DFT results

Within r2SCAN+rVV10, europium copper scandium telluride (EuCuScTe3) (Cmcm, #63) is found to have an absolute difference between majority- and minority-spin VBM energies of 0.38 eV and an opposite-spin CBM relative to the overall CBM of 0.01 eV.

Within DFT (r2SCAN), lithium strontium niobium fluoride (Li2SrNbF8) (I-4, #82) is found to have an absolute difference between majority- and minority-spin VBM energies of 4.62 eV and an opposite-spin CBM relative to the overall CBM of 0.59 eV.

K3Cr(CN)6 (P21/c) was studied in DFT (r2SCAN), where its absolute difference between majority- and minority-spin VBM energies equals 1.17 eV and its opposite-spin CBM relative to the overall CBM equals 2.09 eV.

Within r2SCAN+U, K2Np3O14Te2 (P-1, #2) is found to have an absolute difference between majority- and minority-spin VBM energies of 0.01 eV and an opposite-spin CBM relative to the overall CBM of 0.19 eV.

Within DFT (r2SCAN), IKO6Ru (P312, #149) is found to have an absolute difference between majority- and minority-spin VBM energies of 0.75 eV and an opposite-spin CBM relative to the overall CBM of 1.18 eV.

Within DFT (r2SCAN), strontium calcium iridium oxide (Sr7CaIr2O12) (R32, #155) is found to have an absolute difference between majority- and minority-spin VBM energies of 0.18 eV and an opposite-spin CBM relative to the overall CBM of 2.68 eV.

sodium iron aluminum oxide (Na4FeAl3O8) (P1, #1) was studied in r2SCAN+U, where its absolute difference between majority- and minority-spin VBM energies equals 0.38 eV and its opposite-spin CBM relative to the overall CBM equals 0.33 eV.

Within r2SCAN+rVV10, Np3Rb4SbTe8 (R-3m, #166) is found to have an absolute difference between majority- and minority-spin VBM energies of 0.26 eV and an opposite-spin CBM relative to the overall CBM of 0.04 eV.

zinc manganese fluoride (ZnMnF6) (R-3, #148) was studied in r2SCAN+U, where its absolute difference between majority- and minority-spin VBM energies equals 0.08 eV and its opposite-spin CBM relative to the overall CBM equals 0.97 eV.

Within r2SCAN+U, niobium vanadium oxide (NbVO4) (C2221, #20) is found to have an absolute difference between majority- and minority-spin VBM energies of 2.45 eV and an opposite-spin CBM relative to the overall CBM of 0.05 eV.

Within r2SCAN+rVV10, At6CeCs2Li (Fm-3m, #225) is found to have an absolute difference between majority- and minority-spin VBM energies of 0.86 eV and an opposite-spin CBM relative to the overall CBM of 0.90 eV.

C10H24N2NiO6 (C2, #5) was studied in r2SCAN+rVV10, where its absolute difference between majority- and minority-spin VBM energies equals 0.39 eV and its opposite-spin CBM relative to the overall CBM equals 0.75 eV.